Simulation summary

DFT-LDA predicts that PtN2O2 [R-3m] (at 3 GPa) (remark: without LO-TO splitting) has a highest zone-center phonon of 2319 cm⁻¹.
PBEsol on HSE06 bands+SOC predicts that chalcopyrite silver aluminum disulfide (biaxially strained by +2.4% in the (110) plane) has an electron mobility at 300 K (mean over directions) of 301.6 cm²/(V s), an electron mobility at 300 K (in the strained plane, on average) of 303.5 cm²/(V s) and an electron mobility at 300 K (normal to the strained plane) of 297.8 cm²/(V s).